Crystal; Symmetry; Case; Method; Remark; Result
hexagonal Pd6Sn2Si(10-10) surface; No. 189; 6.0 Å slab; DFT-r2SCAN; -; workfunction 4.59 eV
hexagonal trinickel carbide (Ni3C); No. 182; neutral C_i, Ni-rich environment, 24 atoms per supercell; DFT-r2SCAN; -; formation energy 0.71 eV
hexagonal SrMg6Zn4; No. 187; -; DFT-r2SCAN; -; calculated band gap 0.00 eV
Ga3Al3P2As4; Pmm2; -; DFT-PBEsol; -; "calculated largest E_g near the Fermi energy 1.253 eV; calculated energy of the lowest unoccupied state relative to the highest occupied state 1.253 eV"
hexagonal Mg3Rh2PdIn3; No. 189; neutral V_In, 27-atom supercell, elemental reference states; DFT (LDA); doubtful: it includes the strain energy of another functional's geometry; formation energy 2.21 eV
Sr3Cu2Zn2Sb4; P-3m1; Ga substituting for Zn, 1 in 6; SevenNet-l3i5 (machine-learned potential); -; ΔE_sub 0.17 eV
MgCdSe2; Cm; (010) surface, 6.4 Å film; PET-OMat-S+D3(BJ) (machine-learned potential); -; surface energy 0.57 J m-2
ScV4Ru5; P4/mmm; (110) surface, 8.5 Å film; DFT-PBEsol; -; surface energy 2.46 J m-2